Computed values

1. Mg2Zn4SSe2Te3 in Pm, #6: DFT-r2SCAN static εr 9
2. ScAuAg in I4mm: DFT-HSE06 bulk modulus B0 109 GPa
3. InAl3N2P2 in P3m1, #156: DFT-PBEsol elastic-constant Debye temperature TD 465.6 K
4. AgHg2ScSe4 in I-42m, #121: SOGGA enthalpy of formation -0.5 eV atom⁻¹
5. Ge4SnC3 in P3m1, #156: MACE-MPA-0 (machine-learned potential) mean atomic volume 16 Å³ per atom
6. Ta4RuCo in I422: DFT-HSE06 bulk modulus B0 239 GPa
7. Ir2PdZn4 in I4/mmm, #139: DFT-r2SCAN mean density of states in a window of roughly ±0.2 eV centred on EF 0.192 states/eV per atom
8. Rb2ZrCl6 in R-3, +1.2% biaxial strain in the (11-20) plane: rVV10 strain-induced change in total energy 0.864 meV per atom, avg. in-plane stress (+ = tension) 0.397 GPa